We ran PET-MAD-S 1.6 (machine-learned potential) on monoclinic Sr₅Se₃STe (space group Cm, monoclinic) and found that its ΔH_f is -2.33 eV/atom.
We ran DFT-PBEsol on monoclinic Cd₆S₅Te (space group Cm, monoclinic) (remark: doubtful: the gap is so narrow that the bands may be inverted) and found that its CBM effective mass is 0.08 mₑ.
When C54 titanium digermanide (space group Fddd, orthorhombic) ((001) in-plane biaxial strain of +1%, no out-of-plane cell relaxation) is calculated with PET-MAD-S 1.6 (machine-learned potential) (remark: without LO-TO splitting), the highest optical phonon frequency at Γ is 304 cm^-1.
We ran PET-MAD-S 1.6 (machine-learned potential) on hexagonal HgSrSi (space group P6₃/mmc, hexagonal) (+1.6% strain applied along the [0001] axis) (remark: without LO-TO splitting) and found that its highest optical phonon frequency at Γ is 246 cm^-1.
We ran DFT (LDA) on SrAl2Te4 (space group P4/nbm) and found that its average volume per atom is 30.7 Å^3/atom.
We ran DFT-r2SCAN on orthorhombic Zn₃CdMgSe₅ (space group Imm2, orthorhombic) and found that its ε(0) is 9.1.
When monoclinic AuKCsSb (space group P2₁/m, monoclinic) (external pressure of 2 GPa) is calculated with DFT-r2SCAN (remark: doubtful), the mean clamped-ion dielectric constant is 6.923 and the n_∞ (orientational average) is 2.631.
We ran DFT (LDA) on cubic Ir₃Nb (space group Pm3̄m, cubic) ([110] axis strained by +3%, remaining dimensions unchanged) and found that its N(E) within ~0.2 eV of E_F is 0.420 states/eV per atom, its Fermi velocity averaged over the Fermi surface is 5.978 10⁵ m/s, its strain energy is 26.66 meV atom⁻¹ and its uniaxial tensile stress (negative in compression) is 18.43 GPa.
We ran GFN1-xTB (tight binding) on tetragonal TaTi₃CN₃ (space group P4/mmm, tetragonal) (remark: without LO-TO splitting) and found that its highest optical phonon frequency at Γ is 789 cm^-1.
We ran DFT-HSE06 on rhombohedral lutetium sesquisulfide (Lu₂S₃) (space group R3̄, rhombohedral) and found that its calculated direct band gap is 3.694 eV.
We ran revPBE0 on triclinic In₂Zn₂MgSe₆ (space group P1, triclinic) and found that its calculated direct band gap is 2.669 eV.
We ran DFT-r2SCAN on trigonal RhNa₂O₂F (space group P3̄m1, trigonal) and found that its ε(0) is 7.6.